DFT results

When SrCu4Ag (space group F-43m) is calculated with BLYP, the D(E) averaged from about 0.2 eV below to about 0.2 eV above E_F is 0.514 states/eV per atom.

When V3Mn2Fe (space group P4/mmm) is calculated with MACE-MPA-0 (machine-learned potential), the lowest q = 0 optical phonon frequency ν_opt (minus sign if imaginary) is 119.7 1/cm.